First-principles data

r²SCAN gives a germanium dopant on a silicon site in β-silicon nitride (charge -2) (remark: such values missed their lab check) an initial-state N 1s binding-energy shift from the perfect crystal (mean over 3 atoms 1.7 Å from the defect's centre) of -1.77 eV, an initial-state N 1s binding-energy shift from the perfect crystal (one atom 2.6 Å from the defect's centre) of -3.39 eV, an initial-state Si 2p binding-energy shift from the perfect crystal (mean over 4 atoms 2.9 Å from the defect's centre, the lower in value of 2 sorts there) of -1.19 eV, an initial-state Si 2p binding-energy shift from the perfect crystal (mean over 2 atoms 2.9 Å from the defect's centre, the higher in value of 2 sorts there) of -1.13 eV, an initial-state N 1s binding-energy shift from the perfect crystal (one atom 2.9 Å from the defect's centre) of -0.85 eV and an initial-state Si 2p binding-energy shift from the perfect crystal (one atom 3.6 Å from the defect's centre) of -1.88 eV.
r²SCAN predicts that interstitial nitrogen in aluminum nitride (charge -3) (remark: such values missed their lab check) has an initial-state N 1s binding-energy shift from the perfect crystal (one atom 0.0 Å from the defect's centre) of -3.62 eV, an initial-state N 1s binding-energy shift from the perfect crystal (one atom 2.4 Å from the defect's centre) of -3.67 eV, an initial-state N 1s binding-energy shift from the perfect crystal (mean over 2 atoms 2.5 Å from the defect's centre, the lower in value of 2 sorts there) of -2.16 eV, an initial-state N 1s binding-energy shift from the perfect crystal (mean over 2 atoms 2.5 Å from the defect's centre, the higher in value of 2 sorts there) of -1.98 eV, an initial-state N 1s binding-energy shift from the perfect crystal (one atom 2.8 Å from the defect's centre) of -1.62 eV and an initial-state N 1s binding-energy shift from the perfect crystal (mean over 2 atoms 3.4 Å from the defect's centre) of -1.14 eV.